Calculations on Ca2V3O8 (C2/m, No. 12) with r2SCAN+U yield a volume magnetization μ_0M of 0.22 T. Calculations on Ba12P6N (R-3) with r2SCAN+rVV10 yield a formation enthalpy of -1.03 eV per atom. With r2SCAN shifted to the HSE06 gap, we obtain for RbNa2LiF4 (Cmcm, No. 63) a photon energy hν at the 1 per micron onset of direct absorption of 8.52 eV, a calculated energy difference ΔE (absorption onset minus band gap) of 0.03 eV, a photon energy hν at the 10 per micron onset of direct absorption of 9.12 eV, an α at 589 nm (direct transitions only) of 0.00 per μm and an ideal PCE at 0.5 μm absorber thickness (direct transitions only) of 0.0 %. Calculations on Pr2Ni12P7 (P-6, No. 174) with DFT-r2SCAN (remark: metallic, and in good metals electrons carry most of the heat) yield a bulk-to-shear modulus ratio of 2.25, a longitudinal wave velocity of 6.06 km s⁻¹, a v_t of 3.20 km s⁻¹, a mean acoustic wave velocity of 3.58 km s⁻¹, a θ_D of 457 K and a minimum lattice thermal conductivity κ_min of 1.3 W/(m K). With DFT-r2SCAN, we obtain for Nb3AsSe3 (P63/m, No. 176) a modulus of rigidity (G) of 49.2 GPa, an elastic modulus (E) of 124 GPa, a Poisson ratio of 0.26, a density ρ of 6.44 g/cc, a K of 83.4 GPa and a universal anisotropy index A^U of 0.43. With DFT-r2SCAN, we obtain for Pt5Ge (C2/m, No. 12) an interband ε_2 at 3 eV of 14 and an interband ε_2 at 5 eV of 8.2. Calculations on Ba4AgZn3 (Pmm2, No. 25) with DFT-r2SCAN yield an interband ε_2 at 0.5 eV of 59, an interband ε_2 at 0.75 eV of 31, an interband ε_2 at 1 eV of 26, an interband ε_2 at 1.25 eV of 26, an interband ε_2 at 1.5 eV of 19 and an interband ε_2 at 2 eV of 11. With DFT-r2SCAN, we obtain for Zr5Sn2Ge2 (Cmce, No. 64) a mean ε2 over 800–2500 nm (interband only, no Drude term) of 29. With DFT-r2SCAN, we obtain for BaCaCu2Si2 (P-3m1, No. 164) a Bader volume averaged over Ba sites of 27.5 Å3, a Bader volume averaged over Ca sites of 14.1 Å3, a Bader volume averaged over Cu sites of 20.2 Å3 and a Bader volume averaged over Si sites of 26.4 Å3. With DFT-r2SCAN, we obtain for LaAuGe (P63mc, No. 186) a reflectance at a wavelength of 450 nm of 46 %, a reflectance at a wavelength of 550 nm of 44 %, a reflectance at a wavelength of 633 nm of 51 % and a reflectance at a wavelength of 650 nm of 54 %. With DFT-r2SCAN, we obtain for CoPS (Pmn21, No. 31) a formation enthalpy of -0.61 eV per atom. Calculations on ThCoGa (P-62m, No. 189) with DFT-r2SCAN yield an elastic modulus c11 of 163 GPa, an elastic modulus c12 of 76.8 GPa, an elastic modulus c13 of 101 GPa, an elastic modulus c33 of 195 GPa and an elastic modulus c44 of 54.1 GPa. With DFT-r2SCAN, we obtain for ScCo3Si7 (R-3c, No. 167) an absolute value of the nuclear quadrupole coupling constant of cobalt of 49.4 MHz and a maximum cobalt nuclear quadrupole resonance (NQR) frequency of 10.4 MHz. Calculations on LaMgInSe3 (Cmcm) with r2SCAN+rVV10 yield an electron occupation of the 4p subshell per selenium atom of 4.8 and a mean energy of the filled selenium 4p states measured from the valence band edge of -2.15 eV. With DFT-r2SCAN, we obtain for Ta9O21(PO4) (I-4, No. 82) an elastic modulus c11 of 343 GPa, an elastic modulus c12 of 108 GPa, an elastic modulus c13 of 129 GPa, an elastic modulus c33 of 371 GPa, an elastic modulus c44 of 57.1 GPa and an elastic modulus c66 of 158 GPa. Calculations on Ca2Ni3PtSi4 (P-4m2, No. 115) with DFT-r2SCAN yield a partial DOS of Ca 3d states at E_F per eV and Ca atom of 0.34, a partial DOS of Ni 3d states at E_F per eV and Ni atom of 0.52, a partial DOS of Pt 5d states at E_F per eV and Pt atom of 0.41 and a partial DOS of Si 3p states at E_F per eV and Si atom of 0.38.